DFT results

r²SCAN predicts that ZnMnCa₂Sb₂F₂ in P-4m2 has a mean atomic volume of 20 Å³ per atom.